{"compound": "germanium-doped BP (F-43m) with a dopant concentration of 6.7×10²⁰ atoms/cm³ (1.56% of the phosphorus replaced)", "system": "periodic charge-neutral doping, pristine r2SCAN lattice constants, SOC not included", "method": "TASK on r²SCAN geometries", "remark": "the same calculation in HSE06 missed its lab check", "computed shift in bandgap energy from the undoped to the doped crystal (host-like band edges) [eV]": -0.093}
{"compound": "mercury-doped InAs (F-43m) with a dopant concentration of 5.6×10²⁰ atoms/cm³ (3.12% of the indium replaced)", "system": "non-SOC calculation, ordered array of charge-neutral dopants, undoped r2SCAN+rVV10 cell parameters", "method": "HSE06 on r²SCAN geometries", "remark": "this method missed its lab check", "computed shift in bandgap energy from the undoped to the doped crystal (host-like band edges) [eV]": -0.081}
{"compound": "Si3Ge (P-4m2) with Zn on 2.08% of the Si sites (7.5×10²⁰ cm⁻³)", "system": "ordered alloy, periodic array of neutral dopants, site beside 2 Si and 2 Ge, at the undoped r2SCAN lattice, site symmetry mm2, no spin-orbit coupling", "method": "DFT-r2SCAN", "remark": "the same calculation in HSE06 missed its lab check; another form is close in energy, and other methods may prefer it", "computed shift in bandgap energy from the undoped to the doped crystal (host-like band edges) [eV]": -0.156}
{"compound": "3C-SiC (space group F-43m) with 1.56% of the Si atoms replaced by Pb (7.6×10²⁰ cm⁻³)", "system": "periodic charge-neutral doping, pristine r2SCAN lattice constants, SOC not included", "method": "LAK on r²SCAN geometries", "remark": "the same calculation in HSE06 missed its lab check", "computed shift in bandgap energy from the undoped to the doped crystal (host-like band edges) [eV]": -0.033}
{"compound": "hexagonal SiC (4H, P6₃mc) containing 7.6×10²⁰ V atoms/cm³ in place of 1.56% of the Si atoms", "system": "neutral dopants periodically arranged on quasi-cubic sites (4 C neighbors, Cs symmetry), undoped lattice constants from r2SCAN, SOC omitted", "method": "LAK on r²SCAN geometries", "remark": "not checked against measurements; another form is close in energy, and other methods may prefer it; other states lie between the host-like edges", "computed shift in bandgap energy from the undoped to the doped crystal (host-like band edges) [eV]": 0.009}
{"compound": "gallium-doped InAs (F-43m) with a dopant concentration of 2.8×10²⁰ atoms/cm³ (1.56% of the indium replaced)", "system": "non-SOC calculation, ordered array of charge-neutral dopants, undoped r2SCAN+rVV10 cell parameters", "method": "LAK on r²SCAN geometries", "remark": "the same calculation in HSE06 missed its lab check", "computed shift in bandgap energy from the undoped to the doped crystal (host-like band edges) [eV]": -0.016}
{"compound": "GaSb (F-43m) with Tl on 3.12% of the Ga sites (5.5×10²⁰ cm⁻³)", "system": "periodic array of neutral dopants, at the undoped r2SCAN+rVV10 lattice, no spin-orbit coupling", "method": "TASK on r²SCAN geometries", "remark": "the same calculation in HSE06 missed its lab check", "computed shift in bandgap energy from the undoped to the doped crystal (host-like band edges) [eV]": -0.037}
{"compound": "SnO2 (P42/mnm) at a substitutional I doping level of 5.7×10²⁰/cm³ (1.04% of O positions)", "system": "periodic neutral doping, host r2SCAN lattice, single mirror plane at the site, without spin-orbit coupling", "method": "LAK on r²SCAN geometries", "remark": "the same calculation in HSE06 missed its lab check; another form is close in energy, and other methods may prefer it", "computed shift in bandgap energy from the undoped to the doped crystal (host-like band edges) [eV]": 0.059}